Simulation summary

- Ga-Zn-O in the amorphous phase (Ga:Zn at. ratio 1:2), Ga atom (bonded to 4 O and 1 H; to 4 O without the defect; 1.72 Å from the defect) at interstitial H (charge -1; as H on metal; nearest metals Zn at 1.7 Å, Ga at 1.7 Å, Ga at 2.7 Å, Zn at 2.8 Å and Zn at 3.1 Å): LAK on r2SCAN geometries (remark: such values missed their lab check; a learned potential made the glass; usually not the lowest form at this charge) quadrupole coupling C_Q of ⁷¹Ga 9.4 MHz
- anatase-phase TiO₂ (space group I41/amd) with 3.12% of the O atoms replaced by Cl (1.8×10²¹ cm⁻³), periodic array of neutral dopants, at the undoped r2SCAN lattice, site symmetry m, no spin-orbit coupling: r2SCAN (remark: not checked against measurements) shift of the valence band edge on doping (aligned at the host's cores) -0.100 eV, spectral weight kept by the valence band edge 79 %, share of the valence band edge on Cl 1.8 %, shift of the conduction band edge on doping (aligned at the host's cores) 0.099 eV, spectral weight kept by the conduction band edge 88 %, share of the conduction band edge on Cl 0.1 %
- excess Ag atom in non-crystalline TiO₂, charge +1, mean over cells: r2SCAN (remark: a learned potential made the glass) Bader charge of Ag (at the transition state of migration) 0.68 e, net spin moment (at the transition state of migration) 0.0 μB, distance from Ag to its nearest atom (at the transition state of migration) 2.11 Å, strain energy of the glass (at the transition state of migration) 1.30 eV
- zincblende indium phosphide in No. 216, Pᵢ, net spin 0 μB at charge +3 and 1 μB at charge +2: HSE06 + one-dimensional multiphonon theory (remark: one charge is never the lowest (negative U); one vibration describes it poorly; such values missed their lab check badly, and real capture can be far faster) direct multiphonon capture cross-section at 300 K (hole capture at charge +2) 9.9e-18 cm², direct multiphonon capture cross-section at 150 K (hole capture at charge +2) 2e-19 cm², direct multiphonon capture cross-section at 450 K (hole capture at charge +2) 4.1e-17 cm², direct multiphonon capture coefficient at 300 K (hole capture at charge +2) 1.4e-10 cm³/s, activation energy of the capture cross-section near 300 K (hole capture at charge +2) 0.11 eV
- O vacancy in the vicinity of the a-HfO₂/a-La₂O₃ interface, 0.5 Å into the amorphous La2O3 from interface 1, at a site bonded to 1 Hf + 3 La: HSE06 (remark: one site in one model; this method missed its lab check) vertical level above valence band of amorphous La2O3 (charge +1 to 0) 4.54 eV, relaxation energy after the vertical transition (charge +1 to 0) 0.87 eV, vertical level above valence band of amorphous La2O3 (charge 0 to +1) 2.76 eV, relaxation energy after the vertical transition (charge 0 to +1) 0.91 eV, mass-weighted displacement ΔQ between the charge states (+1/0) 4.3 amu^½ Å
- C-type yttrium oxide, Al_Y, on the Y site with 6 O neighbours at a mean 2.28 Å, net spin 2 μB at charge +2 and 1 μB at charge +1: HISS (remark: such values missed their lab check) emission width at 0 K (electron capture at charge +2) 0.58 eV
- transition state of the gas-phase protolysis TaH2(CH3O)Cp2 + CH3OH → TaH(CH3O)2Cp2 + H2, singlet path: ωB97X-D3(BJ) Ta-H distance (breaking bond) 1.95 Å, Ta-H Mayer bond order (breaking bond) 0.55, H-O distance (breaking bond) 1.25 Å, H-O Mayer bond order (breaking bond) 0.37, Ta-O distance (forming bond) 2.16 Å, Ta-O Mayer bond order (forming bond) 0.55
- aqueous equilibrium [Ce(H2O)8]³⁺ + C4H4O4²⁻ ⇌ [Ce(C4H4O4)(H2O)8]⁺, ligand, in any protonation state: succinate: LC-ωPBE-D3(BJ)/SMD//B3LYP-D4 with no outer waters (remark: the same calculation in ωB97M-V/SMD missed its lab check; the method's mean absolute error on like measurements is 10.4 log units) log10 of the binding constant at 25 °C 12.5
- zirconium nitride in No. 225, Mgᵢ: RPBE on r2SCAN geometries (remark: not checked against measurements) solution energy (against bulk Mg) 8.40 eV
- WC in P-6m2, Ir on W's site: r2SCAN (remark: not checked against measurements) solution energy (against bulk Ir and bulk W) 1.90 eV
- amorphous Ga-Zn oxide (Ga:Zn = 1:5), O atom (bonded to 1 Ga and 3 Zn; 3.45 Å from the defect) at interstitial H (charge -1; as a hydroxyl; nearest metals Ga at 2.2 Å, Ga at 2.5 Å, Zn at 2.6 Å, Zn at 2.6 Å and Zn at 2.9 Å): r2SCAN (remark: such values missed their lab check; a learned potential made the glass; it may ionize in a larger cell; metals trap two of the electrons, and in HSE06 such forms are almost never as stable as charge +1) quadrupole coupling C_Q of ¹⁷O -2.44 MHz, field-gradient asymmetry η 0.48
- iridium (100) surface, bare before adsorption, with 10.2 × 10¹⁴ Br atoms/cm² adsorbed, reaction HBr(g) → Br(surface) + 1/2 H2(g), 1.18 nm² cell: r2SCAN+rVV10 (remark: this method missed its lab check) mean reaction energy (from zero up to this coverage) -1.13 eV
- fragmentation Ta(CH₃O)₅(a) → Ta(CH₃O)₄(a) + CH₃O(a) on (101̄1)-oriented ε-TaN with nitrogen termination: rev-vdW-DF2 (remark: this method puts whole depositions too far uphill) reaction energy (each species adsorbed separately) -1.35 eV
- the aqueous cleavage of the Hf-O bond of Hf(OH)3-OTi(OH)3 (a cluster model of doped or mixed HfO2) by H3PO4, 3 further explicit waters, etchant at 1 mol/L, an alternative to the lowest path found, a path on which the metal first binds the new group: LC-ωPBE-D3(BJ)/SMD//B3LYP-D4 (remark: this method missed its lab check; the metal has fewer neighbors than in many solids, so may react far more easily than its film; the metal may hold too few waters; ωB97M-V's barriers on metals are below measured ones; forms with a further bridge, which can be much lower, were left out) Gibbs energy barrier at 25 °C (largest rise from the reactants or any minimum reached first) 68.8 kJ/mol
- third saddle point along the neutral hydrolysis path of the Si-O bond of Si(OSiH₃)F₂-OSiH₃ (cluster model for SiO₂) in water, 2 further explicit waters, in pure water, associative path; at this point: H transfer: ωB97M-V/SMD//B3LYP-D4 Si-O Wiberg bond order (bond to the leaving group) 0.46, intrinsic atomic orbital charge on the central Si 1.97 e, intrinsic atomic orbital charge on the leaving O -0.92 e
- titanium tantalum nitride TiTaN₂ in No. 141, V_Ta–F complex, F next to 6 N and 2 Ta and 1 Ti, one Ti atom moved from its own site to a site of Ta: RPBE on rescaled r2SCAN geometries (remark: not checked against measurements; the real crystal is probably full of vacancies, unlike this ideal one; the lone vacancy reconstructs, with one Ti atom moved from its own site to a site of Ta) binding energy of interstitial F to the vacancy (positive if they attract, without zero-point energy) 1.50 eV, binding energy of interstitial F to the vacancy (positive if they attract, with zero-point energy from r2SCAN) 1.51 eV
- In-Ga-O in the amorphous phase (In:Ga at. ratio 1:2), O atom (bonded to 1 In and 2 Ga; 2.69 Å from the defect) (the higher in coupling of 2 such) at an O vacancy holding one H (charge +1; as H on metal; the missing O was bonded to 3 Ga; nearest metals Ga at 1.9 Å, Ga at 2.3 Å, Ga at 2.7 Å, Ga at 2.9 Å and Ga at 2.9 Å): r2SCAN (remark: such values missed their lab check; a learned potential made the glass) quadrupole coupling C_Q of ¹⁷O 4.31 MHz, field-gradient asymmetry η 0.34
- the reaction Ni(CO)4* → Ni(CO)3* + CO* on Al/Ni-terminated NiAl(110) precovered with 4.3 C2H5 per nm², 0.94 nm² cell: rev-vdW-DF2 (remark: the layer rearranges into a higher form than its reference, and a lower one may exist) Ni-C distance in the transition state (breaking bond) 2.37 Å, magnitude of the transition state's imaginary frequency (rigid slab) 45 cm-1, net Bader charge on the adsorbate in the transition state -1.06 e, zero-point correction to the forward barrier 0.00 eV
- wurtzite GaN in P63mc, Ru on Ga's site, charge +2, spin 1/2, about Cs symmetry, nucleus: Ga with 4 N at 1.92 to 2.07 Å, 3.19 Å from the atom with the most spin: PBEsol on HSE06 geometries (remark: the isotropic part lacks core polarization) isotropic ⁶⁹Ga hyperfine coupling a 50.3 MHz, axial ⁶⁹Ga hyperfine coupling b (A∥ = a + 2b) 7.90 MHz
- pristine α-Al₂O₃(0001), surface O atom (bonded to 2 Al, and to C of the adsorbate; 0.2 Å above the adsorbate-free surface's top heavy atom) beside intact adsorbed COS, coverage 0.73 per nm²: HSE06 ΔSCF on r2SCAN+rVV10 geometries (remark: its lab check passed, but had no case like this) core-level O 1s binding energy (from the vacuum level of the adsorbate-free surface, calibrated to one measured line) 538.17 eV, core-level O 1s binding-energy shift (relative to the substrate's own line) 2.94 eV
- glassy SiO_x at x = 1.5 (Si₄₄O₆₆ structural model), reaction Si-Si + H2 → Si-H + H-Si of one molecule with one Si-Si bond, at one 2.36 Å bond picked for a low transition state and for a low product, with the attacked Si bonded to 2 O and 2 Si, and the leaving Si to 2 O and 2 Si at angles of 100°, 101° and 108° to the bond: PBE0-D3(BJ) on r2SCAN+rVV10 geometries (remark: the glass is a bond-switching model; the highest of 2 saddles) calculated gap of the cell at Γ (at the transition state) 4.42 eV
- polar Pca2₁ HfO₂ with cation-site V and anion-site N fractions of 12.5% and 6.25% respectively, stress-free, one quasi-random Hf28V4O60N4 cell: LDA mean static permittivity (at fixed strain) 28.4, static permittivity along the long axis a (at fixed strain) 20.8, static permittivity along b (at fixed strain) 31.9, static permittivity along the polar axis c (at fixed strain) 32.5
- the gas-phase dissociative ionization e⁻ + Si(GeH3)(NMe2)3 → Si(GeH3)(NMe2)2 + NMe2⁺ (rearranged) + 2 e⁻: B2GP-PLYP-D3(BJ)//ωB97X-D3(BJ) (remark: not checked against measurements) thermochemical threshold energy at 0 K 9.72 eV
- clean RuAl(110) surface, C atom (bonded to 3 H and N; one of 8 alike) of intact adsorbed Zr(NMe2)4, coverage 1.00 per nm²: r2SCAN ΔSCF on r2SCAN+rVV10 geometries (remark: not checked against measurements) core-level C 1s binding-energy shift (relative to C bonded to 3 H and N in gaseous Zr(NMe2)4, a mean over 8 such atoms, after adding the adsorbate-free surface's work function) -0.68 eV, initial-state part of the C 1s shift (relative to C bonded to 3 H and N in gaseous Zr(NMe2)4, a mean over 8 such atoms, after adding the adsorbate-free surface's work function) 1.52 eV, final-state (screening) part of the C 1s shift (relative to C bonded to 3 H and N in gaseous Zr(NMe2)4, a mean over 8 such atoms, after adding the adsorbate-free surface's work function) -2.20 eV
- Tm-doped tetragonal (P42/nmc) Hf₀.₅Zr₀.₅O₂ with Tm on 12.5% of cation sites and compensating vacancies on 3.12% of O sites, stress-free, one quasi-random Hf14Zr14Tm4O62 cell: r2SCAN+rVV10 volume per cation site 33.44 Å³
- gaseous AlMe(tBu), name: (tert-butyl)(methyl)aluminium: binary-encounter-Bethe (BEB) theory on G0W0 levels//ωB97X-D3(BJ) (remark: this method missed its lab check) peak total electron-impact ionization cross section 19.2 Å²
- SiH₂I₂* → SiHI₂* + H* on tetragonal WSi₂(112), Si-terminated, 4.8 CH₃ nm⁻² precoverage, 1.24 nm² cell: RPBE//rev-vdW-DF2 (remark: not checked against measurements; the surface itself rearranges; the layer rearranges into a higher form than its reference, and a lower one may exist) reaction energy (each species adsorbed separately) 1.22 eV
- S diffusion along the coincidence interface of Ir(111) with bcc Ta(110), matched at 6:5 surface cells, rotated by 19.5°, Ta strained by 0.8% and -1.3%: PBEsol (remark: the same calculation in r2SCAN missed its lab check; an idealized interface; metastable, as the host can rebuild around the defect) energy of the pair of substitutional S and a vacancy on Ir sites above the most stable state of S there 0.66 eV
- gallium aluminum phosphide Ga₃AlP₄ in No. 215, Zr_Al, an ordered alloy, with the pure elements as reservoirs: rev-vdW-DF2 with HSE06 band edges (remark: not checked against measurements) formation energy with Fermi level in mid gap 1.29 eV, most stable charge with Fermi level in mid gap 1 e
- alpha-quartz silica in No. 154, As_Si-Ga_Si, charge -1, spin 1/2, about C1 symmetry, nucleus: O with 2 Si at 1.60 to 1.61 Å, 4.21 Å from the atom with the most spin: r2SCAN on HSE06 geometries (remark: this charge is never the stable one) quadrupole coupling eQVzz/h of ¹⁷O -4.65 MHz, net spin on the atom (in its Voronoi cell) 0.013 electrons
- bare NiSi(010), in the setting Pnma, whose b is the shortest axis, C atom (bonded to 3 H and N; one of 4 alike) of intact adsorbed Hf(NEtMe)4, coverage 0.44 per nm²: PBEsol ΔSCF on r2SCAN+rVV10 geometries (remark: not checked against measurements; the thin slab distorts; the surface is metastable, as it has a lower form; a charge-transfer final state, so the main line may lie higher) core-level C 1s binding-energy shift (relative to C bonded to 3 H and N in gaseous Hf(NEtMe)4, a mean over 4 such atoms, after adding the adsorbate-free surface's work function) 0.25 eV
- reaction Cu(hfac)(vtms)* → Cu(hfac)* + vtms* on Al-terminated θ-CuAl2(001) precovered with 21.9 Cu per nm², 1.83 nm² cell, hfac: hexafluoroacetylacetonate, vtms: vinyltrimethylsilane, SiC5H12: harmonic transition-state theory on rev-vdW-DF2 (remark: this method missed its lab check on clean surfaces' barriers; the surface itself rearranges; counts from the reactant's rearranged layer; the layer is metastable; may be too fast, as any rise to the separated fragments isn't counted) log10 of the reaction probability per collision from the gas (300 °C) 0.0